Simulation summary

When monoclinic Bi₄SnSiO₁₀ (space group Cm, No. 8) is calculated with DFT-r2SCAN (remark: doubtful: the cell and its end members may not have kept one structure), the alloy formation enthalpy from the Cmc21 parent compounds Bi₂SiO₅ and Bi₂SnO₅ is 5.963 meV atom⁻¹.